* WMo2S5Te (space group Cm), sheet, 2 layers: vdW-DF-cx hole effective mass (harmonic mean over directions) 1.489 m0
* SbP (space group P-1, No. 2): r2SCAN+D3(BJ) DOS near EF (about ±0.2 eV) 0.170 states/eV per atom, mean magnitude of the group velocity on the Fermi surface 10.01 10⁵ m/s